crystal  symmetry  case  theory  plasma frequency of the Drude term [eV]
NaBaPt2P2  P-6m2  wavelength: 532, thickness: 10  PBEsol, from the optical spectrum  5.06
BaIn2Pt2  I4/mmm, #139  -  r²SCAN+rVV10, from the optical spectrum  5.39
CuZn  P213, #198  wavelength: 633, thickness: 10  PBEsol, from the optical spectrum  8.10
TiIr3B  Pm-3m  -  r²SCAN, from the optical spectrum  2.99